[r2SCAN] Li2CaGeO4 (Pmn21) (remark: without LO-TO splitting): highest zone-center phonon frequency = 800 cm-1